Within r2SCAN+rVV10, Th4LaSe5 in C2/m is found to have a La-5d N(EF) per eV per La atom of 0.71, a La-4f N(EF) per eV per La atom of 0.18, a Th-6d N(EF) per eV per Th atom of 0.74, a Th-5f N(EF) per eV per Th atom of 0.49 and a Se-4p N(EF) per eV per Se atom of 0.043.